MgZn3S4 in C2/m, #12, cell parameters taken from MgCd3S4 by GGA-PBEsol (remark: without LO-TO splitting) → top optical phonon 278 cm-1
sulfur mononitride in P21/c, #14, under an applied pressure of 6 GPa by rev-vdW-DF2 (remark: without LO-TO splitting) → top optical phonon 922 cm-1
CoI3 in R-3, #148, under an applied pressure of 3 GPa by vdW-DF-cx (remark: without LO-TO splitting) → top optical phonon 250 cm-1
Fr2NaAlF6 in Fm-3m, #225 by PET-MAD-S 1.6 (machine-learned potential) (remark: without LO-TO splitting) → top optical phonon 482 cm-1
SnPtS4 in P-3m1, #164 by rev-vdW-DF2 (remark: without LO-TO splitting) → top optical phonon 343 cm-1
Ag2HgSiSe2Te2 in Fmm2, #42 by PET-OMAD-S (machine-learned potential) (remark: without LO-TO splitting) → top optical phonon 366 cm-1
Cu2TlAlTe4 in I-42m by PET-OMAD-S+D3(BJ) (machine-learned potential) (remark: without LO-TO splitting) → top optical phonon 338 cm-1
MoRu2Ag in P4/mmm by MACE-MPA-0 (machine-learned potential) (remark: without LO-TO splitting) → top optical phonon 161 cm-1